First-principles data

interstitial O2 molecule in 2:1:2 amorphous In-Ga-Zn oxide (ratio In:Ga:Zn), mean over sites beside voids; HISS + transition-state theory with r2SCAN prefactors (remark: a learned potential made the glass; not checked against measurements; it may sooner change its charge at most sites; a lower hop is often missed; one hop doesn't show how mobile it is); log10 of the lowest-barrier hop's rate per second (charge 0, O2 moves to another place, at 100 °C): -7.2; log10 of the lowest-barrier hop's rate per second (charge 0, O2 moves to another place, at 250 °C): -1.8; log10 of the lowest-barrier hop's rate per second (charge 0, O2 moves to another place, at 400 °C): 1.3
oxygen vacancy in amorphous Ga–Zn–O (Ga:Zn = 1:1), averaged over sites; HSE06 + transition-state theory with r2SCAN prefactors (remark: a learned potential made the glass; not checked against measurements; leaves out hops that are too fast for the theory, which lowers the mean); log10 of the lowest-barrier hop's rate per second (charge +2, the vacancy moves, at 250 °C): 5.1; log10 of the lowest-barrier hop's rate per second (charge +2, the vacancy moves, at 400 °C): 6.8